- Fe6Ga2N in P4/mmm, under biaxial strain of +0.8% in the (001) plane: HSE06 largest spin moment on one atom 2.870 μB
- ordered RbO4I0.5Br0.5 in I-4m2, at 2.5 GPa: HSE06 lattice constant a 5.602 Å, lattice constant c 13.73 Å, density 3.898 g/cm³, mean distance to the nearest neighbour 1.877 Å, shortest distance from Rb to its first shell of neighbours 2.800 Å, longest distance from Rb to its first shell of neighbours 3.260 Å
- La3Ru2Zn4 in C2/m: PET-OMat-S (machine-learned potential) shear modulus (Hill average) 20.11 GPa, Young's modulus (Hill average) 54.33 GPa, Poisson's ratio (Hill average) 0.351, longitudinal speed of sound in a polycrystal 3.463 km/s, transverse speed of sound in a polycrystal 1.661 km/s, elastic Debye temperature 197.6 K
- ordered YGa2Sc0.5Al0.5N4 in Amm2, under uniaxial strain of -3% in the [001] direction: HSE06 volume 13.0 Å³/atom
- MgPt4Zn3 in I4/mmm: r²SCAN volume 14.5 Å³/atom
- Ca3HfTiO7 in I4mm: HSE06 calculated smallest direct gap 3.664 eV, hole mass (harmonic mean over directions) 1.315 m_e
- MgCu2GeTe4 in Fmm2: GGA-PBEsol volume 27.9 Å³/atom
- V4CoNi3Si4 in Pmm2: BEEF-vdW (remark: doubtful: it includes the strain energy of another functional's geometry) formation energy -0.15 eV/atom